Calculated properties

When the reaction Ge-Ge + CH3OH → Ge-OCH3 + H-Ge of one molecule with one Ge-Ge bond in amorphous-phase GeSe (at one 2.52 Å bond picked for a low transition state and for a low product, with the attacked Ge bonded to 3 Se and 1 Ge, and the leaving Ge to 2 Se and 2 Ge at angles of 96°, 102° and 140° to the bond) is calculated with PBE0-D3(BJ) on r²SCAN+rVV10 geometries (remark: barely checked against measurements; a learned potential made the glass; other bonds change too; probably about 0.2 eV too low, to judge by coupled cluster on molecules; a higher saddle may lie on the way), the ETS (vs. free gas + empty glass) is 1.30 eV and the E_act with respect to the molecule's most favorable state next to the bond is 1.36 eV.
When the reaction Si-O + HBr → Si-Br + H-O of one molecule with one Si-O bond in amorphous SiO2 of ordinary density, built by bond switching (at one 1.6 Å bond picked as typical, with the attacked Si bonded to 4 O, and the leaving O to 2 Si at an angle of 155° to the bond) is calculated with r²SCAN on r²SCAN+rVV10 geometries (remark: barely checked against measurements; the glass is a bond-switching model; probably about 0.2 eV too low, to judge by coupled cluster on molecules; the attacked bond doesn't fully break), the ETS (vs. free gas + empty glass) is 2.21 eV and the E_act with respect to the molecule's most favorable state next to the bond is 1.42 eV.
We ran rev-vdW-DF2 on r²SCAN+rVV10 geometries on the reaction Si-N + HCl → Si-Cl + H-N of one molecule with one Si-N bond in silicon-rich hydrogenated amorphous silicon nitride (SiN:H) with 13% H (modelled as Si52N56H16) (at one 1.71 Å bond picked as typical, with the attacked Si bonded to 4 N, and the leaving N to 3 Si at angles of 105° and 117° to the bond) (remark: barely checked against measurements; the glass is a bond-switching model; probably about 0.2 eV too low, to judge by coupled cluster on molecules; the attacked bond doesn't fully break) and found that its ETS (vs. free gas + empty glass) is 2.23 eV and its E_act with respect to the molecule's most favorable state next to the bond is 2.24 eV.
We ran rev-vdW-DF2 on r²SCAN+rVV10 geometries on the reaction Zn-O + HF → Zn-F + H-O of one molecule with one Zn-O bond in amorphous-phase Zn2SiO4 (at one 2.05 Å bond picked as typical, with the attacked Zn bonded to 4 O, and the leaving O to 1 Si and 2 Zn at angles of 104° and 116° to the bond) (remark: barely checked against measurements; a learned potential made the glass; other bonds change too; probably about 0.2 eV too low, to judge by coupled cluster on molecules; the search is unsure in glasses with a metal) and found that its ETS (vs. free gas + empty glass) is 1.02 eV and its E_act with respect to the molecule's most favorable state next to the bond is 1.13 eV.
We ran rev-vdW-DF2 on r²SCAN+rVV10 geometries on the reaction Zn-O + H2 → Zn-H + H-O of one molecule with one Zn-O bond in amorphous-phase InGaZnO4 (at one 1.97 Å bond picked for a low transition state, with the attacked Zn bonded to 4 O, and the leaving O to 2 Zn and 2 In at angles of 84°, 113° and 166° to the bond) (remark: barely checked against measurements; a learned potential made the glass; probably about 0.2 eV too low, to judge by coupled cluster on molecules; the search is unsure in glasses with a metal; reducing the cations instead may be far more favourable) and found that its ETS (vs. free gas + empty glass) is 0.97 eV and its E_act with respect to the molecule's most favorable state next to the bond is 0.73 eV.
When the reaction Si-OH + CH3OH → Si-OCH3 + H2O of one molecule with one Si-OH bond in amorphous SiO2 (OH/Si = 1/6, modeled as Si36O75H6) (at one 1.61 Å bond picked for a low transition state, with the attacked Si bonded to 4 O, and the leaving O to 1 H and 1 Si at an angle of 120° to the bond) is calculated with r²SCAN+rVV10 (remark: barely checked against measurements; the glass is a bond-switching model; probably about 0.2 eV too low, to judge by coupled cluster on molecules), the ETS (vs. free gas + empty glass) is 0.43 eV and the E_act with respect to the molecule's most favorable state next to the bond is 0.92 eV.
When the reaction Hf-O + H2 → Hf-H + H-O of one molecule with one Hf-O bond in amorphous HfAl2O5 (at one 2.11 Å bond picked as typical, with the attacked Hf bonded to 8 O, and the leaving O to 2 Al and 1 Hf at angles of 106° and 113° to the bond) is calculated with PBE0-D3(BJ) on r²SCAN+rVV10 geometries (remark: barely checked against measurements; a learned potential made the glass; other bonds change too; probably about 0.2 eV too low, to judge by coupled cluster on molecules; the search is unsure in glasses with a metal; the attacked bond doesn't fully break), the ETS (vs. free gas + empty glass) is 2.16 eV and the E_act with respect to the molecule's most favorable state next to the bond is 0.93 eV.
When the reaction Ge-Se + HCl → Ge-Cl + H-Se of one molecule with one Ge-Se bond in amorphous-phase GeSe2 (at one 2.5 Å bond picked for a low transition state, with the attacked Ge bonded to 3 Se, and the leaving Se to 2 Ge at an angle of 93° to the bond) is calculated with r²SCAN on r²SCAN+rVV10 geometries (remark: barely checked against measurements; a learned potential made the glass; probably about 0.2 eV too low, to judge by coupled cluster on molecules), the ETS (vs. free gas + empty glass) is 0.52 eV and the E_act with respect to the molecule's most favorable state next to the bond is 0.70 eV.
We ran r²SCAN on r²SCAN+rVV10 geometries on the reaction Si-O + CH3OH → Si-OCH3 + H-O of one molecule with one Si-O bond in Si30C10O55H30 supercell representing OSG (SiCOH) with 1 terminal methyl per 3 Si (at one 1.62 Å bond picked as typical, with the attacked Si bonded to 4 O, and the leaving O to 2 Si at an angle of 136° to the bond) (remark: barely checked against measurements; the glass is a bond-switching model; probably about 0.2 eV too low, to judge by coupled cluster on molecules; the highest of 2 saddles) and found that its ETS (vs. free gas + empty glass) is 1.82 eV and its E_act with respect to the molecule's most favorable state next to the bond is 1.54 eV.